Task: estimate the transition-state theory on HSE06-D3(BJ)//r²SCAN+rVV10 result for bis(2,4-dimethylpentadienyl)ruthenium adsorbed on a full inhibitor layer of acetic acid (bound by AcOH + OH* → C2H3O2* + H2O; 0.7 per nm²) on methylated amorphous SiO2 with 2.8 Si-CH3/nm² and 1.4 OH/nm² (model of SiOCH) (10 Pa gas pressure, 1.45 nm² cell) (remark: not checked against measurements; one patch of a glass that a learned potential made; the slab may have a lower form; with estimated vibrations).
Answer: log10 of the equilibrium fractional coverage by the intact molecule at 250 °C, ignoring reactions -8.9